Q: What does optB88-vdW on rev-vdW-DF2 geometries give for an ordered monolayer of the phosphonic acid C2H7O3P (R-PO(OH)2 → RPO3H* + H*, R = ethyl, H* on a surface anion) on bare (10$\bar{1}$0)-oriented GaN surface (coverage 2.43 molecules nm⁻², 2 per surface cell) (remark: this kind of calculation missed its lab check; such changes were mostly too negative; protons moved, so the layer isn't quite the equation's product)?
A: The work function change upon coating (vacuum level shift, no band bending) is 0.47 eV.

Q: What does HSE06 on r2SCAN+rVV10 geometries give for sphalerite-type AlN with Be and Zr occupying 8.33% and 8.33% of the cation sublattice, respectively (0 GPa, Al$_{40}$Be$_{4}$Zr$_{4}$N$_{48}$ quasirandom supercell, single configuration) (remark: this method missed its lab check)?
A: The theoretical VBM–CBM gap (counting any defect levels) is 3.62 eV.

Task: estimate the r2SCAN meta-GGA result for La at an Cu site in a-Cu$_{50}$Zr$_{50}$ (average over sites) (remark: not checked against measurements; a learned potential made the glass; some hops differ from the host atom's; only 1 site gave a value; sites were chosen for an easy hop of the host's atom).
Answer: binding energy to a neighboring Cu vacancy (positive = attractive) -0.17 eV

Task: estimate the rev-vdW-DF2 result for the reaction RhCl(PF3)2* + BH2* → Rh(PF3)2* + BH2Cl* on Rh(100) (remark: this method missed its lab check; a bond is so stretched that an adsorbate may be little more than its pieces; only an estimate, as no saddle converged; further bonds break past the saddle; the top lies below the separated reactants or products).
Answer: activation energy E$_{a}$ (reference: reactants adsorbed separately) 0.70 eV

Task: estimate the r2SCAN meta-GGA result for interstitial oxygen near the interface of SiO$_{2}$ with Si$_{0.5}$Ge$_{0.5}$(001) pseudomorphically strained to Si (8.6 Å into the Si0.5Ge0.5 from interface 1, bonded to 2 Si at charge 0, Fermi level at the VBM of Si0.5Ge0.5, against O2 molecules) (remark: one site in one model; not converged with the cell's size; not checked against measurements).
Answer: formation energy of the 0 charge state -3.05 eV

Q: What does HSE06 hybrid DFT give for Ge on Hf's site near the interface of monoclinic HfO2(001) on amorphous SiO2 (distance from interface 2 into m-HfO$_{2}$: 0.5 Å, site bonded to 7 oxygen atoms) (remark: one site in one model; a metastable level; includes a wider rearrangement of the stack; involves a charge at which the stack's own anions bond to each other; this method missed its lab check)?
A: The height of the +2/+1 charge-state transition level above the valence band maximum of monoclinic HfO$_{2}$ is 1.78 eV, the E$_{CBM}$(monoclinic HfO$_{2}$) − ε(+2/+1) is 3.90 eV, the +2/+1 trap level above the valence band edge of amorphous SiO$_{2}$ is 2.40 eV and the thermodynamic transition level (+2/+1), energy below the conduction band minimum of amorphous SiO$_{2}$ is 5.08 eV.

Q: What does DFT (PBEsol) give for Hf$_{0.5}$Zr$_{0.5}$O$_{2}$:Be (Pca2₁, 3.12% cation-site substitution, 1.56% of O sites vacant for charge balance) (epitaxially strained to the (111) plane of the polar phase at -2% biaxial strain, in its own lowest-energy orientation, single Zr$_{16}$Hf$_{15}$BeO$_{63}$ SQS) (remark: not checked against measurements)?
A: The shortest lattice parameter of the pseudocubic cell is 4.997 Å, the intermediate pseudocubic lattice constant is 5.033 Å and the longest pseudocubic lattice constant is 5.201 Å.

Task: estimate the r2SCAN+rVV10 with HSE06 band edges result for Ta on Sb's site in BiSbTe3 [P2/m] (an ordered alloy) (remark: an unsure finite-size correction; spin-orbit coupling matters here, and is left out; less sure for a partly filled d or f shell; a charge may not be stable; this method missed its lab check).
Answer: (+/2+) defect level above the top of the valence band 0.43 eV, (+/2+) defect level below the bottom of the conduction band 0.18 eV, (0/+) defect level above the top of the valence band 0.55 eV and (0/+) defect level below the bottom of the conduction band 0.06 eV

Task: estimate the PBEsol on HSE06 geometries result for a C dopant on a N site next to a B dopant on a Si site ($\mathrm{C_{N}}$–$\mathrm{B_{Si}}$) in sinoite (Si$_{2}$N$_{2}$O) (charge -1, spin 1/2, about C1 symmetry, nucleus: Si with 1 O at 1.63 Å and 3 N at 1.70 to 1.74 Å, 4.2 Å from the atom with the most spin) (remark: the isotropic part lacks core polarization).
Answer: ²⁹Si isotropic hyperfine coupling constant -9.00 MHz and A$_{dip}$(²⁹Si) (A∥ = A$_{iso}$ + 2A_dip) -0.74 MHz

Task: estimate the rev-vdW-DF2//r2SCAN+rVV10 result for the reaction Hf* + 4 F* + CH3OH(g) → HfF3(OCH3)(g) + HF(g) at the added Hf atom (originally bonded to 6 F) on HfF4(100) with one added HfF4 unit (1.52 nm² cell) (remark: r2SCAN+rVV10 missed its lab check on which materials etch).
Answer: overall reaction energy per atom removed 1.72 eV

Q: What does DD-PBE0 on HSE06 geometries give for Mg on Zr's site next to interstitial H in monoclinic ZrO2 [P21/c] (charge 0, spin 1/2, about C1 symmetry, nucleus: Mg with 6 O at 2.05 to 2.35 Å and 1 H at 2.12 Å, part of the defect, 2.56 Å from the atom with the most spin) (remark: this charge is never the stable one; the isotropic part lacks core polarization)?
A: The ²⁵Mg Fermi contact term a$_{iso}$ is 1.91 MHz and the b(²⁵Mg) = (A∥ − a)/2 is -0.24 MHz.

Task: estimate the HSE06 ΔSCF on r2SCAN+rVV10 geometries result for a C atom (in a molecule with no bond to the surface; bonded to 2 H and 2 C; one of 2 alike) of intact adsorbed BuOH on hydroxylated α-cristobalite SiO$_{2}$(101) (single silanols, 4.9 OH/nm²) (surface coverage 0.61 nm⁻²) (remark: not checked against measurements).
Answer: core-level C 1s binding-energy shift (relative to C bonded to 2 H and 2 C in gaseous BuOH, a mean over 2 such atoms) -0.17 eV

Q: What does r2SCAN+rVV10 give for the etch step (*Si)2(*SiCl)SiCl + CF3(g) → (*Si)(*SiCl)SiCl(CF3) + *Si• (CF3• breaking the Si-Si back bond) on Si(100)-(2×1):Cl with one Cl per dimer atom (supercell cross-section 1.18 nm²) (remark: not checked against measurements)?
A: The adsorption energy E$_{ads}$ before reaction (negative = exothermic) is -0.15 eV and the product energy relative to the separated reactants is -0.11 eV.

Q: What does HSE06 hybrid DFT give for a Cl dopant on an O site next to a Ca dopant on an Al site ($\mathrm{Cl_{O}}$–$\mathrm{Ca_{Al}}$) in α-Al$_{2}$O$_{3}$ [#167] (charge +1, spin 1/2, about C1 symmetry, nucleus: Al with 6 O at 1.80 to 2.04 Å, 2.01 Å from the atom with the most spin)?
A: The ²⁷Al nuclear quadrupole coupling constant (NQCC) is 5.54 MHz, the asymmetry of the EFG tensor is 0.33, the spin density integrated over the atom's Voronoi cell is -0.007 electrons, the s-projected spin magnetization within the atom's PAW sphere is -0.002 electrons, the local p-channel spin population (PAW-sphere projection) is -0.003 electrons and the d-orbital spin population in the atom's PAW sphere is -0.002 electrons.

Task: estimate the B3LYP-D4/C-PCM with no outer waters result for [Ge(C$_{4}$H$_{5}$O$_{5}$)(OH)$_{3}$] in aqueous solution (tetrahedral, singlet, ligand bound by 1 alcohol O, protonated at carboxyl O ×2; ligand, in any protonation state: L-malate).
Answer: bond length between Ge and the ligand's alcohol O 1.792 Å, minimum germanium–oxygen bond length to an OH ligand 1.774 Å and d$_{max}$(Ge–OH) 1.782 Å

Task: estimate the r2SCAN meta-GGA result for a Zn atom (bonded to 5 O; to 4 O without the defect; 2.76 Å from the defect) at interstitial H (charge +1; as a hydroxyl; nearest metals Zn at 2.4 Å, In at 2.6 Å, Zn at 2.8 Å, Ga at 3.2 Å and Ga at 3.4 Å) in amorphous In-Ga-Zn oxide (In:Ga:Zn = 3:2:1) (remark: such values missed their lab check; a learned potential made the glass; the sign means little, as η is near 1).
Answer: zinc-67 quadrupolar coupling C_Q 18.5 MHz and asymmetry η$_{Q}$ of the quadrupole coupling tensor 0.98